Computed values

O at the Σ9 symmetric tilt GB in fcc Rh with boundary plane (114) and tilt axis [1-10], interstitial solute, areal density 3.26 nm⁻² by LAK + Landauer transport (remark: the same calculation in r2SCAN missed its lab check on pure metals' clean boundaries; may not be converged) → specific resistance added to the clean boundary's 0.156 fΩ m², specific resistance 0.555 fΩ m², mean electron reflection probability 57.0 %, Landauer conductance per area 1.028 ×10¹⁵ S/m²
Ga dangling-bond centre with two As and one O neighbours near the interface of Al2O3 and cation-terminated In0.5Ga0.5As(001), 0.5 Å into the In0.5Ga0.5As from interface 1, the upper cation-terminated (001) face of In0.5Ga0.5As against Al2O3, total charge 0, reaction: Ga• + HF → Ga-F + H by RPBE (remark: one path at one site in one model; the released atom ends up bonded, not free; an end point may not be fully relaxed; more than one step, with one saddle converged; not checked against measurements) → energy of the transition state relative to the neutral dangling bond alone and HF in the gas 0.72 eV
chlorinated α-Al2O3(0001), with 5.1 terminal Cl and 5.1 bridging OH per nm², reaction O-H* + Si2Cl6 → O-Si(SiCl3)Cl2* + HCl (first ligand exchange; SiCl3 = trichlorosilyl), 1.37 nm² cell by r²SCAN+rVV10 → change in the cell's outward dipole (after the step, with any gaseous product gone, from the surface before the step) -0.03 e Å
TaN (tantalum(III) nitride) (P-6m2, no. 187), isolated 1.3 nm thick (0001) slab, 9-atomic-layer slab, Ta termination on both surfaces, ordered N overlayer adsorbed on the upper one at a coverage of 6.7 atoms/nm² by PBEsol on rescaled r²SCAN geometries (remark: a slightly lower magnetic state may exist) → density of states at the Fermi level (per atom of the conductor) 0.294 states/(eV atom)
amorphous Ga-Zn-O with Ga:Zn = 2:1, O atom (bonded to 3 Ga and 1 Zn; 2.91 Å from the defect) at an O vacancy holding one H (charge +1; as H on metal; the missing O was bonded to 2 Ga and 1 Zn; nearest metals Ga at 1.7 Å, Zn at 2.0 Å, Ga at 2.5 Å, Zn at 2.9 Å and Ga at 3.1 Å) by r2SCAN (remark: such values missed their lab check; a learned potential made the glass; includes a lasting rearrangement of the glass) → quadrupole coupling C_Q of ¹⁷O -3.46 MHz, field-gradient asymmetry η 0.65
Ru(PF3)2 adsorbed on Ru/Si-terminated CsCl-type RuSi(110) precovered with 14.4 Si per nm², 0.97 nm² cell by RPBE//rev-vdW-DF2 (remark: the same calculation in rev-vdW-DF2 missed its lab check on clean surfaces; the surface itself rearranges; the layer rearranges into a higher form than its reference, and a lower one may exist) → formation energy (against Ru(s), HF(g), PH3(g) and H2(g)) -3.93 eV, change in adsorption energy from the clean surface (positive if weaker) -1.14 eV
V_O–N complex near the o-Hf0.5Zr0.5O2(100)/a-Al2O3 interface, in the amorphous Al2O3, 0.7 Å away from interface 1 by HSE06 (remark: one site in one model; a metastable level; the passivant doesn't stay bonded at the defect; this method missed its lab check) → transition level above valence band of orthorhombic Hf0.5Zr0.5O2 (+4/+3) 1.59 eV
amorphous In-Zn oxide (In:Zn = 1:2), O atom (neighbours Zn at 1.88 Å (which has 3 O), In at 2.16 Å (5 O), In at 2.23 Å (6 O), In at 2.51 Å (6 O); 2.62 Å from the defect) at an O vacancy (charge +2; the missing O was bonded to 2 In and 2 Zn; nearest metals In at 2.2 Å, Zn at 2.3 Å, Zn at 2.4 Å, In at 2.6 Å and Zn at 3.4 Å), 1 eV broadening, energy scale calibrated to ZnO's measured peak by r²SCAN with half a core hole (remark: such values missed their lab check; a learned potential made the glass; includes a lasting rearrangement of the glass) → onset of the O K-edge absorption (where the cross-section reaches 0.25 Mb) 530.71 eV, centroid of the O K-edge absorption (over 528 to 548 eV) 538.42 eV, peak energy of the O K-edge absorption (1st of 4 peaks) 532.9 eV, peak energy of the O K-edge absorption (2nd of 4 peaks) 537.1 eV, peak energy of the O K-edge absorption (3rd of 4 peaks) 538.8 eV, peak energy of the O K-edge absorption (4th of 4 peaks) 544.3 eV
the reaction Ni(EtCp)* → Ni(cyclo[C(CHCH3)CHCHCHCH])* + H* on Al-terminated Ni2Al3(10-11) by harmonic transition-state theory on optB88-vdW//rev-vdW-DF2 (remark: the same calculation in rev-vdW-DF2 missed its lab check on barriers) → log10 of the forward rate constant in s⁻¹ (200 °C) 3.5, log10 of the forward rate constant in s⁻¹ (300 °C) 5.2, log10 of the forward rate constant in s⁻¹ (400 °C) 6.4, log10 of the backward rate constant in s⁻¹ (300 °C, per site at unit coverages) 2.7
alpha-gallium sesquioxide, Zn-on-Ga substitution (Zn_Ga), q = +1, S = 2/2, without phonon–carrier scattering, orientational average by r²SCAN + T-matrix and Boltzmann transport (remark: this method missed its lab check on dopants that give free carriers; the defect's scattering is probably a little low; leaves out scattering by the defect's spin or reorientation; the change in the bonds probably reaches beyond the atoms calculated; sensitive to a small gap between the defect's levels) → threshold defect concentration (lowering the lattice thermal conductivity at 300 K by 10%) 1.5e+20 cm⁻³
MgO (magnesium monoxide) (Fm-3m, no. 225), Hf-on-Mg substitution (Hf_Mg), charge 0, spin 1, about C2h symmetry, nucleus: O with 5 Mg at 2.04 to 2.13 Å and 1 Hf at 2.19 Å, 2.19 Å from the atom with the most spin, mean of 2 alike by r²SCAN on HSE06 geometries (remark: in a test radical the isotropic part was over 25% off the all-electron value) → isotropic ¹⁷O hyperfine coupling a -17.1 MHz, axial ¹⁷O hyperfine coupling b (A∥ = a + 2b) -3.41 MHz
NiAl (Pm-3m), Be migration by the vacancy mechanism, on Ni's site, paired with a vacancy of Ni by r2SCAN → Bader charge of Be (in the lowest state) 0.15 e, magnetic moment of Be (in the lowest state) 0 μB, relaxation volume (in the lowest state) -3.0 Å³, shortest Be-Al distance (in the lowest state) 2.48 Å, shortest Be-Ni distance (in the lowest state) 2.81 Å